With r2SCAN+rVV10 on rev-vdW-DF2 geometries, we obtain for an ordered monolayer of the phosphonic acid C6H7O3P (R-PO(OH)2 → RPO3H* + ½ H2, R = phenyl) on adsorbate-free TiC(100) (2-molecule cell, 4.29 molecules/nm²) (remark: this kind of calculation missed its lab check; such changes were mostly too negative) a Φ$_{coated}$ − Φ$_{uncoated}$ of -0.48 eV.
Calculations on the reaction Ga(CH3)3(g) → Ga(CH3)2* + CH3* (dissociative adsorption; Ga(CH3)2 goes to the N atom and CH3 to the Ga atom) at two bonded surface atoms (bare Ga and bare N) on clean GaN(10-10), strained by −1.5% in its plane (1.28 nm² cell) with ωB97M-V//r2SCAN+rVV10 (remark: not checked against measurements) yield an adsorption energy of the reactant before it reacts (negative values mean binding) of -1.82 eV and a product energy referenced to the separated reactants of -2.72 eV.
Calculations on a surface Si atom (bonded to 3 Si, and to V of the adsorbate; level with the adsorbate-free surface's top heavy atom) beside the adsorbed product of the step Si-H* + VO(OiPr)3 → Si-VO(OiPr)2* + iPrOH on Si(100)-(2×1) with two H atoms per dimer, one at each end (surface coverage 0.85 nm⁻²) with PBEsol ΔSCF on r2SCAN+rVV10 geometries (remark: its lab check passed, but had no case like this; the product may have lower forms) yield a Si 2p3/2 binding energy (referenced to the vacuum level of the adsorbate-free surface, calibrated to one measured line) of 103.84 eV and a ΔBE(Si 2p3/2) vs. the substrate peak of -0.15 eV.
Calculations on the Ru-O pair (Ru on Ni's site and O off-centre on a vacant Ni site) in NiAl in Pm-3m (CsCl type structure, 108-site supercell, 4.91 Å apart, on lattice sites 4.05 Å apart, sharing no host neighbours, O beside 4 Al and 1 Ni) with r²SCAN yield a relaxation volume difference ΔΩ$_{rel}$ (pair minus sum of isolated defects) of 0.0 Å^3, a maximum host-atom displacement of 0.28 Å, a Ru Bader charge of -3.01 e, a d$_{min}$(Ru-Al) of 2.50 Å, an off-centre shift of ruthenium relative to its lattice site of 0.02 Å and an O Bader charge of -1.71 e.
Calculations on an ordered monolayer of the amine C10H6F17N (R-NH2 → RNH2*, R = 1H,1H,2H,2H-perfluorodecyl) on adsorbate-free θ-phase TaN(0001) with Ta as the top layer (1-molecule cell, 3.36 molecules/nm²) with rev-vdW-DF2 (remark: not checked against measurements) yield a surface work function prior to functionalisation of 5.26 eV.
Calculations on the polar Pca2₁ phase of HfO$_2$ with 12.5 cat.% Gd and F on 6.25% of anion sites (fully relaxed, one Hf$_{28}$Gd$_4$O$_{60}$F$_4$ special quasirandom structure (SQS), single-domain, x_1 along the long axis and x_3 along P, with P referenced to fluorite) with HSE (remark: not checked against measurements) yield a C11 of 359 GPa, a C22 of 387 GPa, a C33 of 384 GPa, a C23 of 131 GPa, a C13 of 111 GPa and a C12 of 139 GPa.
With r2SCAN+rVV10, we obtain for Si(OEt)4 adsorbed on a free monolayer of WS2 (molecular adsorbate, areal density 0.72 nm⁻²) (remark: not checked against measurements) a binding energy to the surface (negative if bound) of -0.72 eV.
With binary-encounter-Bethe (BEB) theory on G0W0 levels//ωB97X-D3(BJ), we obtain for gaseous Sn(SiH3)3 (name: tris(silyl)tin) (remark: not checked against measurements) a total cross section for ionization by electron impact at 8 eV of 0.0837 Å², a total cross section for ionization by electron impact at 10 eV of 0.684 Å², a total cross section for ionization by electron impact at 12 eV of 1.99 Å², a total cross section for ionization by electron impact at 15 eV of 5.18 Å², a total cross section for ionization by electron impact at 20 eV of 10.4 Å² and a total cross section for ionization by electron impact at 30 eV of 16.4 Å².